formula & space group & case & functional & calculated band gap E$_g$ [eV] & lab value \\
\hline
MoSi2-type AlAu$_2$ (1 0 0) surface & I4/mmm & 11.7 Å film & WC & 0.00 & bulk AlAu2 (phase not stated): band gap = 0 eV (metallic, no gap) \\
Au$_2$AgCuBa$_4$O$_8$ & I4/mmm & - & PBEsol+DMFT & 0.00 & - \\
Ta$_2$Ti$_3$C$_4$ & C2/m & - & r2SCAN & 0.00 & - \\
AlSiP$_3$ & Pnma & - & HSEsol & 0.80 & - \\
Cd$_2$MgSTe$_2$ (0 1 0) surface & Cm & 6.6 Å film & HISS+SOC & 2.97 & - \\
FeCuAl & P4/nmm & (100) surface, 5.8 Å film & SCAN+rVV10 & 0.00 & - \\
Si3GeS4Se4 & P1 & - & HSE06+D3 & 3.28 & - \\
RuFe$_5$Ti$_3$Si$_2$Ge & Cm & - & HSE06 & 1.68 & - \\
Zr$_2$HfCa$_3$N$_6$ (1 0 0) surface & C2/m & 14.1 Å film & HSE06 & 1.53 & - \\
Sn$_3$AgPd$_5$ (10$\bar{1}$0) surface & P6$_3$/mcm & 13.7 Å film & HSE06 & 0.00 & - \\
Ga$_2$In$_3$P$_2$As$_3$ & Cm & - & HISS & 1.32 & - \\
AuLa$_3$O$_6$ & P2/m & - & HSE12 & 3.80 & - \\
Sr2AgB2S6 & C2/m & - & TM & 0.00 & - \\
Ir$_8$V & - & (110) film, about 11 Å thick ({100} on the underlying cubic axes), with Rh for the outermost Ir & HSE06 & 0.00 & - \\
AlHf$_2$Si$_2$ (1 0 0) surface & Immm & 5.7 Å film & r2SCAN & 0.00 & - \\
MgCdTe2 & Pmc21 & (110) surface, 15.8 Å film & HSE06 & 2.54 & - \\